Computed values

## H2O* → OH* + H* on Rh(211) precovered with 5.6 Cl/nm², cell cross-section 1.07 nm^2
harmonic transition-state theory on rev-vdW-DF2 results
remark: this method missed its lab check on clean surfaces' barriers
log10 of the forward rate constant in s⁻¹ at 200 °C: 2.8
log10 of the forward rate constant in s⁻¹ at 300 °C: 4.6
log10 of the forward rate constant in s⁻¹ at 400 °C: 5.8
log10 of the backward rate constant in site⁻¹ s⁻¹ at 300 °C and unit coverages: 8.0
log10(reaction probability per collision from the gas) at 300 °C, site blocking by the layer ignored: -5.4

## elementary step HCOOH* ⟶ CHOH* + O* on a Ru(0001) surface precovered with 2,4-dimethylpentadienyl (C7H11) at 1.3 nm⁻², 1.59 nm² cell, dmpd: 2,4-dimethylpentadienyl
harmonic transition-state theory on optB88-vdW//rev-vdW-DF2 results
remark: the same calculation in rev-vdW-DF2 missed its lab check on clean surfaces' barriers
log10 of the forward rate constant in s⁻¹ at 200 °C: 5.2
log10 of the forward rate constant in s⁻¹ at 300 °C: 6.4
log10 of the forward rate constant in s⁻¹ at 400 °C: 7.3